DFT results

3-hexyne adsorbed on Si(100)-(2×1), with one OH and one H on each dimer, and every OH on the same side of the row, non-dissociative adsorption, θ = 0.85 nm⁻²
functional: r2SCAN+rVV10
remark: at best metastable, as a reacted form is lower in r2SCAN+rVV10
shortest non-bonded adsorbate C to surface H distance: 2.14 Å

pyridine adsorbed on GaN(0001), with NH2 on three in four of the top Ga atoms and NH3 on the rest, non-dissociative adsorption, θ = 0.95 nm⁻²
functional: r2SCAN+rVV10
remark: the slab has an unscreened polarization field
shortest non-bonded adsorbate C to surface H distance: 2.70 Å

EtCOOH adsorbed on diamond(100)-(2×1), with one H on each dimer atom, coverage 0.99 per nm², intact
functional: r2SCAN+rVV10
shortest non-bonded adsorbate C to surface H distance: 2.55 Å

aniline adsorbed on Ge(100)-(2×1), with one H on each dimer atom, non-dissociative adsorption, θ = 0.78 nm⁻²
functional: r2SCAN+rVV10
shortest non-bonded adsorbate C to surface H distance: 2.62 Å

In(EtCp) adsorbed on α-cristobalite SiO2(101) with 4.9 single silanols per nm², non-dissociative adsorption, θ = 0.61 nm⁻²
functional: r2SCAN+rVV10
shortest non-bonded adsorbate C to surface H distance: 2.09 Å
largest Δr(In–C) upon adsorption: 0.017 Å

C₂H₄ adsorbed on the β-Si₃N₄(0001) surface bearing 6.0 F and 6.0 NH groups per nm², non-dissociative adsorption, θ = 0.67 nm⁻²
functional: r2SCAN+rVV10
shortest non-bonded adsorbate C to surface H distance: 2.54 Å
largest C-C bond length change upon adsorption: 0.002 Å
largest Δr(C–H) upon adsorption: 0.001 Å

aniline adsorbed on θ-TaN(0001), with a full layer of NH in the places of the next N, non-dissociative adsorption, θ = 1.12 nm⁻²
functional: r2SCAN+rVV10
remark: an idealized termination
shortest non-bonded adsorbate C to surface H distance: 2.63 Å

CNMe adsorbed on hydroxylated α-Al2O3(0001), with 15.3 bridging OH per nm², non-dissociative adsorption, θ = 0.73 nm⁻²
functional: r2SCAN+rVV10
shortest non-bonded adsorbate C to surface H distance: 2.25 Å
largest Δr(C–H) upon adsorption: 0.006 Å
largest Δr(C–N) upon adsorption: 0.003 Å